Calculations on a N atom occupying a C lattice site (N_C) (next to 3 Nb and 3 Ta) in titanium niobium tantalum carbide (Ti2NbTa2C5) in No. 160 (6.67% N doping) with r2SCAN meta-GGA (remark: doubtful: the average over energy may be far from the value at the Fermi level itself, and can even change the other way) yield an electronic density of states near the Fermi level (within about 0.4 eV) of 0.269 states/eV per atom. Calculations on a Sn atom occupying an Al lattice site (Sn_Al) in ZnAl2O4 spinel in No. 227 (substituted fraction x = 1/8) with DFT-LDA (remark: doubtful: it includes the strain energy of another functional's geometry) yield a substitution energy of 6.54 eV. With PBEsol+D3(BJ), we obtain for ordered Sn1.5Si3.5C in No. 8 a calculated electronic band gap of 0.00 eV. With DFT (PBE), we obtain for the (001) surface of MgCuAs in P4/nmm (12.6 Å film) (remark: doubtful) an electronic density of states near the Fermi level (within about 0.2 eV) of 0.090 states/eV per atom. Calculations on a La atom occupying a Sc lattice site (La_Sc) in scandium bismuth oxide (ScBiO3) in No. 161 (substituted fraction x = 1/6) with r2SCAN meta-GGA yield a lattice parameter a of 5.847 Å, a c of 14.62 Å, an average distance from the dopant site to its 6 nearest neighbors of 2.386 Å and a relative change in volume per atom of 4.517 %. With PBE+D3(BJ), we obtain for a neutral Se monovacancy (V_Se) (site 2 of 3) in ordered GaSe0.75S0.25 in No. 156 (biaxially strained by -2.4% in the (0001) plane, cell of 32 atoms) a mean radial shift ⟨Δr⟩ of the defect's first neighbours (negative if inward) of -0.253 Å and a max. displacement of host atoms of 0.263 Å. With LAK, we obtain for a neutral Ta monovacancy (V_Ta) (site 2 of 3) in hafnium tantalum carbide (HfTa2C3) in No. 10 (24-atom host supercell, chemical potentials taken from the elemental phases) (remark: doubtful: it includes the strain energy of another functional's geometry) a formation energy E_f of 4.36 eV. With PBE0@PBE, we obtain for a (100) thin film of GeSiN2O (thickness ≈ 10 Å, indices referred to the ordered cell, P substituted for the outermost N) a calculated electronic band gap of 3.73 eV. With PBE+D4, we obtain for the (110) surface of CaLaCd2 in Fm-3m (5.4 Å film) (remark: doubtful: it includes the strain energy of another functional's geometry) a specific surface energy of 0.82 J m-2. Calculations on BiSbSeS2 in R3m with PBE+D3(BJ) yield an electron effective mass of 0.24 m0. Calculations on the (110) facet of palladium nickel silicide (PdNiSi2) in No. 25 (9.1 Å slab) with r2SCAN meta-GGA yield a specific surface energy of 0.84 J m-2. Measurements on Ti (phase not stated) find a mean surface energy of 1.69 J/m² (at the melting point). Calculations on a Ti(001) slab in No. 225 (4.1 Å slab) with DFT (PBEsol) yield a specific surface energy of 1.61 J m-2. Calculations on a neutral Ge monovacancy (V_Ge) (next to 3 Ge and 1 Si) in ordered Si0.5Ge0.5 in No. 11 (biaxially strained by +2% in the (001) plane ({110} in cubic notation), cell of 64 atoms, germanium-rich conditions) with DFT (PBEsol) (remark: doubtful) yield a formation energy E_f of 3.04 eV. With revPBE, we obtain for a neutral N monovacancy (V_N) in rocksalt ZrN (N-rich case, periodic cell with 32 atoms) (remark: doubtful: it includes the strain energy of another functional's geometry) a formation energy E_f of 3.30 eV. Calculations on a 2D sheet of ordered W0.5Mo0.5S2 in No. 12 (4 layers thick) with HSE06@PBE yield an ionization energy of 5.39 eV. With DFT-LDA, we obtain for an ordered Sn0.5Si0.5O2(100) slab in No. 31 (4.4 Å slab) a CBM depth below vacuum of 7.02 eV. With revPBE, we obtain for a neutral Mn monovacancy (V_Mn) in manganese iron cobalt silicide (MnFeCoSi) in No. 216 (32-atom host supercell, chemical potentials taken from the elemental phases) (remark: doubtful: it includes the strain energy of another functional's geometry) a formation energy E_f of -0.08 eV. With SevenNet-l3i5 (machine-learned potential), we obtain for the (11-20) facet of scandium aluminum oxide (ScAlO3) in No. 161 (5.1 Å slab) a specific surface energy of 1.33 J m-2. With DFT (PBE), we obtain for a neutral native Zn interstitial (Zn_i) in magnesium cadmium zinc oxide (MgCdZnO3) in No. 8 (36-atom host supercell, chemical potentials taken from the elemental phases) (remark: doubtful: it includes the strain energy of another functional's geometry) a formation energy E_f of 3.17 eV. With DFT (PBE), we obtain for the (010) surface of HFeSe2 in Pnnm (5.9 Å film) a workfunction of 4.76 eV. Calculations on ordered HfSiSe0.5S0.5 in No. 99 with DFT (PBEsol) yield a lattice parameter a of 3.519 Å, a density of 8.558 g/cc, a mean NN distance of 2.613 Å and a Hf–neighbour distance averaged over the 9 closest atoms of 2.748 Å. With PBE+U, we obtain for the (010) surface of ZrTiO4 in P21/m (5.8 Å film) (remark: doubtful: it includes the strain energy of another functional's geometry) a specific surface energy of 0.38 J m-2. With DFT (PBEsol), we obtain for the (100) facet of titanium chromium nitride (Ti3Cr2N5) in No. 12 (17.0 Å slab) a net magnetic moment μ of 0.32 μB/atom. With PET-MAD-S 1.6+D3(BJ) (machine-learned potential), we obtain for an Al2CS(11-20) slab in No. 156 (3.4 Å slab) a specific surface energy of 1.17 J m-2.